DFT results

* InSb (F-43m) with Ge replacing 3.12% of the Sb atoms (4.5×10²⁰ cm⁻³), non-SOC calculation, ordered array of charge-neutral dopants, undoped r2SCAN+rVV10 cell parameters: TASK on r2SCAN geometries (remark: not checked against measurements) Fermi level below the valence band edge 0.207 eV, Fermi level below the conduction band edge 0.596 eV
* Sb-doped 2H-MoS₂ (P63/mmc) with 1% of S sites substituted (3.7×10²⁰ cm⁻³), non-SOC calculation, bulk layered phase, ordered array of charge-neutral dopants, undoped lattice constants from r2SCAN+rVV10: TASK on r2SCAN+rVV10 geometries (remark: not checked against measurements) Fermi level below the valence band edge (undoped host with as many holes in rigid bands) 0.252 eV, density of states at the Fermi level (undoped host with as many holes in rigid bands) 2.2e+21 per eV per cm³
* AlP (F-43m) with Zn on 1.56% of the Al sites (3.8×10²⁰ cm⁻³), periodic array of neutral dopants, at the undoped r2SCAN lattice, no spin-orbit coupling: LAK on r2SCAN geometries (remark: not checked against measurements) Fermi level below the valence band edge 0.074 eV, Fermi level below the conduction band edge 2.403 eV
* GaAs (F-43m) with Ca on 6.25% of the Ga sites (1.4×10²¹ cm⁻³), periodic array of neutral dopants, at the undoped r2SCAN lattice, no spin-orbit coupling: TASK on r2SCAN geometries (remark: not checked against measurements) Fermi level below the valence band edge 0.241 eV, Fermi level below the conduction band edge 1.826 eV
* InAlP₂ (space group P-4m2) in which Cd replaces 6.25% of the Al atoms (6.8×10²⁰ cm⁻³), neutral dopants arranged periodically in an ordered alloy, fixed undoped r2SCAN cell, without spin-orbit interaction: TASK on r2SCAN geometries (remark: not checked against measurements) Fermi level below the valence band edge (undoped host with as many holes in rigid bands) 0.220 eV, density of states at the Fermi level (undoped host with as many holes in rigid bands) 6.5e+21 per eV per cm³
* Si₃Ge (space group P-4m2) in which Zn replaces 2.08% of the Si atoms (7.5×10²⁰ cm⁻³), ordered alloy, charge-neutral dopants repeated periodically, Si_2Ge_2-coordinated site, cell at the pristine-host r2SCAN lattice, site symmetry mm2 (C2v), spin-orbit omitted: HSE06 on r2SCAN geometries (remark: not checked against measurements; another form is close in energy, and other methods may prefer it) Fermi level below the valence band edge (undoped host with as many holes in rigid bands) 0.423 eV, density of states at the Fermi level (undoped host with as many holes in rigid bands) 5.9e+21 per eV per cm³
* Sb-doped 2H-WS₂ (P63/mmc) with 1% of S sites substituted (3.7×10²⁰ cm⁻³), non-SOC calculation, bulk layered phase, ordered array of charge-neutral dopants, undoped lattice constants from r2SCAN+rVV10: r2SCAN on r2SCAN+rVV10 geometries (remark: not checked against measurements) Fermi level below the valence band edge (undoped host with as many holes in jellium) 0.268 eV
* CdTe (F-43m) with N replacing 6.25% of the Te atoms (9.0×10²⁰ cm⁻³), non-SOC calculation, ordered array of charge-neutral dopants, undoped r2SCAN+rVV10 cell parameters: LAK on r2SCAN geometries (remark: not checked against measurements) Fermi level below the valence band edge (undoped host with as many holes in jellium) 0.195 eV
* InAlP₂ (space group P-4m2) in which Be replaces 3.12% of the In atoms (3.4×10²⁰ cm⁻³), neutral dopants arranged periodically in an ordered alloy, fixed undoped r2SCAN cell, without spin-orbit interaction: LAK on r2SCAN geometries (remark: not checked against measurements) Fermi level below the valence band edge (undoped host with as many holes in jellium) 0.141 eV
* Si₃Ge (space group P-4m2) in which Tl replaces 6.25% of the Ge atoms (7.5×10²⁰ cm⁻³), neutral dopants arranged periodically in an ordered alloy, fixed undoped r2SCAN cell, without spin-orbit interaction: LAK on r2SCAN geometries (remark: not checked against measurements) Fermi level below the valence band edge 0.239 eV, Fermi level below the conduction band edge 0.988 eV
* AlAs (F-43m) with Ge on 3.12% of the As sites (6.8×10²⁰ cm⁻³), periodic array of neutral dopants, at the undoped r2SCAN lattice, no spin-orbit coupling: r2SCAN (remark: not checked against measurements) Fermi level below the valence band edge 0.114 eV, Fermi level below the conduction band edge 1.777 eV
* beryllium-doped c-BN (F-43m) (Be on 1.56% of B sites, 1.3×10²¹ Be atoms per cm³), periodic neutral impurities, r2SCAN lattice of the undoped host, spin-orbit coupling neglected: HSE06 on r2SCAN geometries (remark: not checked against measurements) Fermi level below the valence band edge 0.206 eV, Fermi level below the conduction band edge 5.900 eV